Simulation summary

1. melt-quenched amorphous InGaZnO₄ (quench rate 3 K/ps), Ga atom (bonded to 4 O at 1.84 to 1.86 Å), defect-free, quenched sample 1: LAK on r2SCAN geometries (remark: such values missed their lab check; a learned potential made the glass) NQCC C_Q for Ga-71 18.1 MHz